DFT results

formula, symmetry, theory, bulk elastic modulus [GPa]
orthorhombic CaRu2Ge2, Fddd, DFT (r2SCAN), 106
monoclinic LiCo34BO36, Pm, r²SCAN+U, 141
orthorhombic Li2ZnSiS4, Pmn21, r²SCAN+rVV10, 51
Pt3PbSn5, Imm2, DFT (r2SCAN), 99